Simulation summary

With r2SCAN+rVV10, we obtain for the scandium indium telluride ScIn$_2$Te$_4$ in R-3m a bulk modulus of 31 GPa.
Calculations on Cr5Rh in P4/mmm with r²SCAN yield a bulk modulus of 129 GPa.
Calculations on Ti2MoGe6 in C222 with r²SCAN yield a bulk modulus of 141 GPa.
With r2SCAN+U, we obtain for GdTiO3Cl in C2/m a bulk modulus of 98 GPa.
Calculations on CuAu-I-type MnPt with r²SCAN yield a bulk modulus of 182 GPa.
With r2SCAN+rVV10, we obtain for PbGe$_3$Se$_4$ in R3m a bulk modulus of 38 GPa.
Calculations on intermetallic Lu$_2$Ni$_2$Al in Immm with r²SCAN yield a bulk modulus of 107 GPa.
Calculations on Ti$_4$In$_2$CO in P-3m1 with r2SCAN+rVV10 yield a bulk modulus of 141 GPa.
Calculations on MnGe$_2$I$_6$ in P-31m with r2SCAN+U+rVV10 yield a bulk modulus of 18 GPa.
Calculations on ZrPt in Cmcm with r²SCAN yield a bulk modulus of 178 GPa.
With r2SCAN+rVV10, we obtain for intermetallic SrCu$_4$Zn$_8$ in I4/mmm a bulk modulus of 96 GPa.
Calculations on TbFe2GeN in Cmcm with r²SCAN yield a bulk modulus of 139 GPa.
Calculations on the barium lanthanum silver selenide BaLaAgSe$_3$ in Cmcm with r2SCAN+rVV10 yield a bulk modulus of 45 GPa.
Calculations on Y5Co2Au in I4/mcm with r²SCAN yield a bulk modulus of 65 GPa.
Calculations on intermetallic La$_2$Rh$_2$Au in Cmmm with r²SCAN yield a bulk modulus of 79 GPa.
With r2SCAN+rVV10, we obtain for MoSeS in P-3m1 a bulk modulus of 51 GPa.
Calculations on Ca$_8$La$_8$Mn$_7$Fe$_8$VO$_{48}$ in P1 with r2SCAN+U yield a bulk modulus of 185 GPa.
With r2SCAN+rVV10, we obtain for Ti7WN8 in Fm-3m a bulk modulus of 314 GPa.
With r²SCAN, we obtain for intermetallic CaNi$_5$ in P6/mmm a bulk modulus of 139 GPa.
Calculations on the yttrium telluride Y$_3$Te$_2$ in R-3m with r²SCAN yield a bulk modulus of 56 GPa.
With r²SCAN, we obtain for the zirconium titanium silicide Zr$_2$TiSi$_2$ in P4/mbm a bulk modulus of 140 GPa.
With r²SCAN, we obtain for the hafnium nitride Hf$_3$N$_4$ in Cmcm a bulk modulus of 250 GPa. When Hf3N4 (cubic Th3P4 type, I-43d) is measured, the bulk modulus is 250 GPa (approximate, preliminary, pressure derivative fixed at 4).
Calculations on CBrF$_3$ in P2$_1$/c with r2SCAN+rVV10 yield a bulk modulus of 9 GPa.
With r²SCAN, we obtain for Nb2WMo in Immm a bulk modulus of 235 GPa.
With r2SCAN+rVV10, we obtain for La$_3$Si$_6$N$_{11}$ in P4bm a bulk modulus of 164 GPa.
Calculations on the tin silicide SnSi$_7$ in P-43m with r²SCAN yield a bulk modulus of 87 GPa.
With r2SCAN+rVV10, we obtain for the dysprosium bismuth selenide DyBiSe$_3$ in Pnma a bulk modulus of 52 GPa.
Calculations on Cu$_4$SbP$_{10}$ in R3m with r²SCAN yield a bulk modulus of 82 GPa.
With r2SCAN+rVV10, we obtain for BiSbTe$_3$ in R3m a bulk modulus of 30 GPa.
Calculations on the iron rhodium arsenide FeRhAs$_4$ in P2/m with r²SCAN yield a bulk modulus of 135 GPa.
With r²SCAN, we obtain for Mg3Au4Zn in Im-3m a bulk modulus of 100 GPa.
Calculations on Zn$_2$Ge$_2$SbAs$_3$ in C2 with r2SCAN+rVV10 yield a bulk modulus of 67 GPa.